Simulation summary

Within optB88-vdW//rev-vdW-DF2, Rh(acac)3 adsorbed on Rh(211) precovered with 5.6 NH per nm² (1.78 nm² cell, acac: acetylacetonate) (remark: the same calculation in rev-vdW-DF2 missed its lab check on clean surfaces; it binds differently on the clean surface) is found to have a change in E<sub>ads</sub> with respect to the pristine surface (positive = less strongly bound) of 1.30 eV.
Within RPBE//rev-vdW-DF2, AlH3(N(CH3)3) adsorbed on Ru(0001) precovered with 3.1 Me-amd per nm² (1.59 nm² cell, Me-amd: N,N'-dimethylacetamidinate) (remark: the same calculation in rev-vdW-DF2 missed its lab check on clean surfaces; it may split as it lands; the clean surface's cell may differ in width) is found to have a change in E<sub>ads</sub> with respect to the pristine surface (positive = less strongly bound) of 3.36 eV.
Ir(cod)Cp adsorbed on Ir(111) precovered with 1.2 (Cp) per nm² (1.61 nm² cell, cod: 1,5-cyclooctadiene) was studied in rev-vdW-DF2 (remark: this method missed its lab check on clean surfaces; it binds differently on the clean surface), where its change in E<sub>ads</sub> with respect to the pristine surface (positive = less strongly bound) equals 0.17 eV.
H<sub>2</sub> adsorbed on the Mo(321) surface precovered with 7.2 × 10^14 Cl atoms/cm² (A = 1.11 nm²) was studied in rev-vdW-DF2 (remark: this method missed its lab check on clean surfaces; it may split as it lands), where its change in E<sub>ads</sub> with respect to the pristine surface (positive = less strongly bound) equals 0.21 eV.